Computed values

According to r2SCAN+U shifted to the HSE06 gap, La3TiO6 [Cmc2_1] has a refractive index at long wavelengths of 2.06, an electronic permittivity of 4.23, a refractive index at 589 nm of 2.09, a birefringence at long wavelengths of 0.058, a birefringence at 589 nm of 0.116 and an onset of direct absorption at 1 per μm of 1.89 eV.
At the r²SCAN level, Mg6In5Bi [Cmmm] shows a reflectance (450 nm) of 81 %, a reflectance (550 nm) of 79 %, a reflectance (633 nm) of 77 % and a reflectance (650 nm) of 77 %.
At the r²SCAN level, Hf3V4Fe2 [P-1] shows a net moment of 0.0 μB per atom.
At the r²SCAN level, Sc2Ru5AlSi2 [P4/mbm] shows a quadrupole coupling size (Al) of 3.21 MHz, a highest NQR line (Al) of 0.964 MHz, a field gradient Vzz (Si) of 0.56 ×10²¹ V/m² and a field gradient's asymmetry (Si) of 0.93.
According to HSE, SnIr2Te6 [C2/m] has a theoretical band gap with spin-orbit coupling of 0.00 eV.
At the r2SCAN shifted to the HSE06 gap level, NaBa2CuO4 [P4/mmm] shows a refractive index at 589 nm (across c) of 2.28 and a refractive index at 589 nm (along c) of 1.93.
At the HSE level, Ca2CrNb2O8 [P-1] shows a sizes of the largest moments within atomic spheres (Cr) of 3.06 μB.
According to r²SCAN, Sr5Mg18Si13 [P-62m] has a resistivity times mean free path along worst axis of 827 ×10⁻¹⁶ Ω m².